rhodium ditelluride (RhTe₂) in Pnnm / r2SCAN / calculated electronic band gap 0.00 eV [experimental value: RhTe2 (pyrite type, Pa-3): band gap = 0 eV (a metal, no gap)]
Mn3WO6 in R3 / r2SCAN+U / formation enthalpy -2.13 eV/atom
TiP₂Se₂S₄ in Fdd2, gap: HSE06, wavelength: 589, thickness: 500 / r2SCAN+rVV10 with independent particles and HSE06's gap / polarization-dependent absorption edge shift 0.01 eV / abs. coeff. (589 nm) 0.00 per μm / maximum theoretical power conversion efficiency (PCE) of a solar absorber layer 500 nm thick 19.6 % / ε∞ (IPA) 6.56
LaIrSi₃ in I4mm / PBEsol / direction-averaged CLTE (PBEsol, full QHA, T = 300 K) 8.4 ppm/K / fraction of the positive thermal expansion canceled by negative-Grüneisen modes at 300 K (PBEsol) 0.0 %
BeGeN₂ in P4̄m2 / HSE06 / formation enthalpy -0.68 eV/atom
MgIn in Pm3̄m / r2SCAN / magnetic moment per atom 0.00 μ_B/atom
Rb2LiAlH6 in Fm-3m / r2SCAN+rVV10 / formation enthalpy -0.35 eV/atom
NaTl-type lithium aluminide / r2SCAN / flat-surface absorptance averaged over the solar spectrum 40 % / plasmonic quality factor −ε1/ε2 at 633 nm 0.00 / reflectance at 633 nm 63 % / visible light transmittance of a film 10 nm thick 9 % / variation of reflectance R with polarisation at 633 nm 0 points / ωp,mid/ωp,max (principal values) 1